Within r²SCAN, Al3NP2 (P3m1) (+1.6% biaxial strain in the (11-20) plane) is found to have a volume of 17.2 Å³ per atom.